DFT results

With vdW-DF, we obtain for the ZrTiN2(110) surface (space group P4/mmm) (6.6 Å film) a vacuum work function of 2.24 eV.